Crystal & Functional & Remark & Reaction energy with each species adsorbed separately [eV] \\
\hline
loss of a C atom from CH$_{2}$C* to the Co/Si-terminated CoSi$_{2}$(110) surface, leaving CH$_{2}$* + C* & rev-vdW-DF2 & not checked against measurements & 0.15 \\